Computed values

Calculations on a surface Co atom (bonded to H and 9 Co, and to S of the adsorbate; 0.2 Å above the adsorbate-free surface's top heavy atom; one of 2 alike) beside reacted H2S (split into S (on Co) and 2 × H (on Co)) on adsorbate-free Co (0001) facet (coverage 1.19 per nm²) with r²SCAN+rVV10 (remark: other products may be lower) yield a cobalt–hydrogen bond length of 1.74 angstrom, a minimum Co–Co bond length of 2.45 angstrom, a longest Co–Co bond of 2.53 angstrom and a bond length between surface Co and adsorbate S of 2.21 angstrom.